| Formula | Symmetry | Case | experimental value | Method | Remark | Result |
|---|---|---|---|---|---|---|
| cubic LaYCuZn | F4̄3m, cubic | - | - | PET-OMat-S (machine-learned potential) | - | bulk modulus 56 GPa |
| rhombohedral ordered Mg₀.₂₅Cd₀.₇₅Se | R3m, rhombohedral | at the lattice parameters of MgCd₃S₄ | - | r²SCAN | - | calculated smallest direct gap 1.685 eV |
| GaSbO3 | R3m | - | - | LMBJ | doubtful | hole mass (harmonic mean over directions) 1.944 m_e |
| tetragonal AuAgPb₄ | P4/mmm, tetragonal | - | - | optPBE-vdW | - | density of states within about 0.2 eV of the Fermi level 0.669 states/eV per atom |
| β-TiCu₃ | - | -1.5% axial strain in the [100] direction | - | SG4 | - | density of states within about 0.2 eV of the Fermi level 0.651 states/eV per atom; energy relative to the unstrained cell 2.296 meV/atom; uniaxial stress, positive in tension -3.772 GPa |
| monoclinic TaPt₂S₃Te₂Se | Cm, monoclinic | - | - | HSE06+D3(BJ) | - | calculated band gap 0.0 eV |
| InGaSeTe | P3m1 | -1.5% biaxial strain in the (0001) plane | - | MACE-MPA-0+D3(BJ) (machine-learned potential) | without LO-TO splitting | highest zone-center phonon frequency 249 cm-1 |
| CoCu2In2 | P3m1 | at 16 GPa | - | r2SCAN+SOC | - | density of states within about 0.2 eV of the Fermi level 0.485 states/eV per atom; largest spin moment on one atom 1.325 μB; largest orbital moment on one atom, in size 0.105 μB |
| monoclinic ordered InP₀.₈Sb₀.₂ | Cm, monoclinic | +3% axial strain in the [100] direction | - | PBEsol | - | volume 27 Å³/atom |
| tetragonal ordered Mg₀.₂Hg₀.₈Se | I4̄m2, tetragonal | - | - | PET-MAD-S 1.6 (machine-learned potential) | without LO-TO splitting | highest zone-center phonon frequency 285 cm-1 |
| monoclinic Mg₂Cd₂Hg₂TeS₅ | C2, monoclinic | +1.5% axial strain in the [010] direction | - | MACE-MPA-0 (machine-learned potential) | - | energy relative to the unstrained cell 0.380 meV/atom; uniaxial stress, positive in tension 0.302 GPa |
| ferroelectric LiTaO₃ | R3c, rhombohedral | -1.5% axial strain in the [0001] direction | unstrained LiTaO3 (R3c): thermal conductivity = 4.2 W/(m K) (single crystal) | r²SCAN | doubtful | lattice thermal conductivity along the c axis at 300 K 8.850 W/(m K) |
| tetragonal Zr₂Si₂SeS | P4mm, tetragonal | - | - | LDA | doubtful | energy of mixing from ZrSiS and ZrSiSe in the P4/nmm structure 10.65 meV/atom |
| HfNbMoN3 | P312 | - | - | r²SCAN | - | formation energy -1.1 eV/atom |
| cubic perovskite BaNbO3 | Pm-3m | - | - | r2SCAN+rVV10 | doubtful: it includes the strain energy of another functional's geometry | formation energy -3.1 eV/atom |
| monoclinic CH₅NO₂ | Pc, monoclinic | under an applied pressure of 2 GPa | - | r2SCAN+D3(BJ) | - | calculated band gap 4.8 eV |
| tetragonal Pt | I4/mmm, tetragonal | - | - | LDA | - | density of states within about 0.2 eV of the Fermi level 1.074 states/eV per atom; mean Fermi velocity 6.780 10⁵ m/s |
| hexagonal ScMnPb | P6₃/mmc, hexagonal | - | - | MACE-MPA-0 (machine-learned potential) | - | bulk modulus 78 GPa |
| AuNi2In | I-4m2 | - | - | optB88-vdW | - | formation energy 0.0 eV/atom |
| orthorhombic GaAlNAs | P222₁, orthorhombic | (010) biaxial strain, ε = -1% | - | r²SCAN | - | calculated band gap 0.0 eV |
| W2O2I5Br3 | P1 | - | - | r²SCAN | doubtful: it includes the strain energy of another functional's geometry | formation energy -0.9 eV/atom |
| D022 TaAl₃ | - | - | band gap = 0 eV (metallic, no gap) | rSCAN | - | calculated band gap 0.0 eV |
| orthorhombic Pt₃Mg | Cmmm, orthorhombic | - | - | r²SCAN | - | electron-phonon coupling constant λ 0.294; electrons' mean free path at 300 K 10.52 nm |
| orthorhombic RbMg₃ZnPAs₂ | Pmm2, orthorhombic | - | - | SCAN0 | - | calculated smallest direct gap 2.709 eV |